First-principles data

Formula & Space group & Case & Method & Remark & Net magnetic moment [μB/atom] \\
\hline
Cr2Nb2TaN5 & No. 44 & at 5 GPa & r²SCAN+rVV10 & - & 0.51 \\
RbMgCrCl6 & P312 & spins alternating (10-11) planes & PBEsol & - & 0.00 \\
Hf2Mn3Fe & R-3m & - & r2SCAN & - & 0.94 \\
Mn2Ag2AsS6 & C2 & - & HSE06 & doubtful: the cells may differ in a second way, such as a distortion that only some of them made, so their differences needn't come from the stated change & 0.64 \\